Computed values

We ran r2SCAN on HSE06 geometries on a gallium dopant on a silicon site next to hydrogen at an interstitial site (Ga_Si–H_i) in 4H-silicon carbide (4H polytype, charge -1, spin 1/2, on the quasi-cubic site of Si, about Cs symmetry, nucleus: C with 3 Si at 1.85 to 1.87 Å, 1 Ga at 2.01 Å and 1 H at 2.07 Å, 2.07 Å from the atom with the most spin, mean of 2 alike) (remark: this charge is never the stable one) and found that its ∫(ρ↑ − ρ↓) dV over the atom's Voronoi cell is 0.046 electrons.
We ran hybrid DFT (HSE06) on a gallium dopant on a tin site next to hydrogen at an interstitial site (Ga_Sn–H_i) in tetragonal rutile tin dioxide (charge +1, spin 1/2, about C1 symmetry, nucleus: Sn with 6 O at 2.02 to 2.18 Å, 2.18 Å from the atom with the most spin) and found that its ∫(ρ↑ − ρ↓) dV over the atom's Voronoi cell is -0.006 electrons, its integrated s spin density inside the atomic PAW sphere is -0.003 electrons, its p-projected spin magnetization within the atom's PAW sphere is -0.006 electrons, its N_d↑ − N_d↓ in the atom's PAW sphere is -0.003 electrons and its atomic f spin population ρ_f (PAW sphere) is 0.001 electrons.
When bismuth at a substitutional site next to carbon at a substitutional site (BiSi–CSi) in silicon (charge 0, spin 1/2, about C3v symmetry, nucleus: Si with 3 Si at 2.33 to 2.34 Å and 1 Bi at 2.65 Å, 4.42 Å from the atom with the most spin, mean of 3 alike) is calculated with PBEsol on HSE06 geometries, the ∫(ρ↑ − ρ↓) dV over the atom's Voronoi cell is 0.070 electrons.
When a carbon dopant on an oxygen site next to a titanium dopant on a hafnium site (CO–TiHf) in monoclinic hafnium oxide (charge +1, spin 1/2, on the O site with 3 Hf at a mean 2.08 Å, about C1 symmetry, nucleus: Hf with 6 O at 2.04 to 2.24 Å and 1 C at 2.36 Å, 2.36 Å from the atom with the most spin) is calculated with hybrid DFT (HSE06) (remark: this charge is never the stable one), the ∫(ρ↑ − ρ↓) dV over the atom's Voronoi cell is 0.013 electrons, the p-projected spin magnetization within the atom's PAW sphere is 0.001 electrons and the N_d↑ − N_d↓ in the atom's PAW sphere is 0.005 electrons.
When an aluminum dopant on a zirconium site next to a tungsten dopant on a hafnium site (AlZr–WHf) in HZO (Pc) (polar orthorhombic phase, Hf and Zr in alternate (001) planes, charge -1, spin 1, about C1 symmetry, nucleus: Hf with 7 O at 2.05 to 2.25 Å, 3.53 Å from the atom with the most spin) is calculated with r2SCAN on HSE06 geometries, the ∫(ρ↑ − ρ↓) dV over the atom's Voronoi cell is 0.003 electrons.
We ran DD-PBE0 on HSE06 geometries on N on O's site next to Si on La's site in hexagonal La2O3 (P-3m1) (charge -1, spin 1/2, on the O site with 4 La at a mean 2.39 Å, about C1 symmetry, nucleus: La with 7 O at 2.32 to 2.74 Å, 6.71 Å from the atom with the most spin) (remark: this charge is never the stable one; the cell is far too small for this state) and found that its ∫(ρ↑ − ρ↓) dV over the atom's Voronoi cell is 0.005 electrons.
When a sodium dopant on a strontium site next to a scandium dopant on a titanium site (NaSr–ScTi) in tetragonal strontium titanate (I4/mcm) (charge -1, spin 1/2, about C1 symmetry, nucleus: Sc with 6 O at 2.03 to 2.09 Å, part of the defect, 4.32 Å from the atom with the most spin) is calculated with hybrid DFT (HSE06) (remark: this charge is never the stable one; some of the distortion may be the host's own), the ∫(ρ↑ − ρ↓) dV over the atom's Voronoi cell is 0.000 electrons, the p-projected spin magnetization within the atom's PAW sphere is 0.001 electrons and the N_d↑ − N_d↓ in the atom's PAW sphere is -0.001 electrons.
We ran PBEsol on HSE06 geometries on a calcium dopant on an aluminum site next to copper at an interstitial site (Ca_Al–Cu_i) in α-alumina (R-3c) (charge +2, spin 1, about C1 symmetry, nucleus: Cu with 6 O at 1.87 to 1.92 Å and 1 Al at 2.27 Å, part of the defect and with the most spin) and found that its ∫(ρ↑ − ρ↓) dV over the atom's Voronoi cell is 0.871 electrons.
We ran PBEsol on HSE06 geometries on a hafnium dopant on a silicon site next to silicon on the nitrogen site (HfSi–SiN) in β-silicon nitride (charge 0, spin 1/2, on the N site with 3 Si at a mean 1.74 Å, about C1 symmetry, nucleus: Si with 4 N at 1.71 to 1.73 Å, 5.14 Å from the atom with the most spin) and found that its ∫(ρ↑ − ρ↓) dV over the atom's Voronoi cell is 0.004 electrons.
When silver at a substitutional site (AgGe) in germanium (at the measured lattice, charge -2, spin 1/2, about Cs symmetry, nucleus: Ge with 4 Ge at 2.45 to 2.46 Å, 4.01 Å from the atom with the most spin, mean of 2 alike) is calculated with PBEsol on HSE06 geometries (remark: probably depends on the cell's size; sensitive to the k-mesh), the ∫(ρ↑ − ρ↓) dV over the atom's Voronoi cell is 0.030 electrons.
When a sulfur dopant on a phosphorus site next to the phosphorus vacancy (SP–VP) in indium phosphide (charge +1, spin 1/2, about C1 symmetry, nucleus: In with 4 P at 2.55 to 2.56 Å, 4.23 Å from the atom with the most spin) is calculated with hybrid DFT (HSE06) (remark: this charge is never the stable one), the ∫(ρ↑ − ρ↓) dV over the atom's Voronoi cell is 0.017 electrons, the integrated s spin density inside the atomic PAW sphere is 0.005 electrons, the p-projected spin magnetization within the atom's PAW sphere is 0.010 electrons and the N_d↑ − N_d↓ in the atom's PAW sphere is 0.003 electrons.
When Ru on C's site in C (Fd-3m) (charge -1, spin 1/2, about C3v symmetry, nucleus: Ru with 12 C at 1.81 to 2.58 Å, part of the defect and with the most spin) is calculated with r2SCAN on HSE06 geometries, the ∫(ρ↑ − ρ↓) dV over the atom's Voronoi cell is 0.264 electrons.
When As on Si's site next to Hf on Si's site in α-quartz SiO2 (P3221) (charge 0, spin 1/2, about C1 symmetry, nucleus: Hf with 5 O at 1.91 to 2.84 Å, part of the defect, 3.24 Å from the atom with the most spin) is calculated with DD-PBE0 on HSE06 geometries (remark: this charge is never the stable one), the ∫(ρ↑ − ρ↓) dV over the atom's Voronoi cell is 0.000 electrons.
When a nitrogen dopant on an oxygen site next to a nitrogen dopant on an oxygen site (NO–NO) in anatase titanium dioxide (charge +1, spin 1/2, about Cs symmetry, nucleus: Ti with 4 O at 1.84 to 1.93 Å and 2 N at 1.90 to 2.23 Å, 2.23 Å from the atom with the most spin) is calculated with hybrid DFT (HSE06) (remark: this charge is never the stable one), the ∫(ρ↑ − ρ↓) dV over the atom's Voronoi cell is 0.005 electrons, the integrated s spin density inside the atomic PAW sphere is -0.001 electrons, the p-projected spin magnetization within the atom's PAW sphere is -0.001 electrons and the N_d↑ − N_d↓ in the atom's PAW sphere is 0.005 electrons.
When a silver dopant on an aluminum site (AgAl) in aluminum nitride (charge 0, spin 1, about C1 symmetry, nucleus: Ag with 4 N at 2.12 to 2.17 Å, part of the defect, 2.17 Å from the atom with the most spin) is calculated with hybrid DFT (HSE06), the ∫(ρ↑ − ρ↓) dV over the atom's Voronoi cell is 0.464 electrons, the integrated s spin density inside the atomic PAW sphere is -0.012 electrons, the p-projected spin magnetization within the atom's PAW sphere is 0.025 electrons, the N_d↑ − N_d↓ in the atom's PAW sphere is 0.410 electrons and the atomic f spin population ρ_f (PAW sphere) is 0.001 electrons.
We ran PBEsol on HSE06 geometries on a silver dopant on a silicon site (AgSi) in zinc-blende SiGe (an ordered alloy, charge -1, spin 1, about C3v symmetry, nucleus: Si with 4 Ge at 2.40 Å, 7.84 Å from the atom with the most spin, mean of 6 alike) (remark: the ground state is unsure) and found that its ∫(ρ↑ − ρ↓) dV over the atom's Voronoi cell is 0.019 electrons.